DFT results

DFT-PBEsol gives Mo at the Cu(111)/TaN(0001) coincidence interface with Ta-terminated WC-type TaN (one solute atom per 0.66 nm², matched at 4:3 surface cells, rotated by 30°, TaN strained by -0.6% and -0.6%) (remark: not checked against measurements; an idealized interface, with no sites tried inside the TaN) a segregation energy at the most stable site, relative to a substitutional site in bulk Cu (negative = favorable segregation) of -1.03 eV.

DFT-r2SCAN gives In at the Σ9 (114)[1-10] symmetric tilt grain boundary in fcc Cu (substituting for Cu 1.0 Å from the boundary plane, one solute atom per 1.08 nm²) (remark: this method missed its lab check) an E_seg vs. substitutional solute in bulk Cu (E_seg < 0: segregation favored) of -0.11 eV.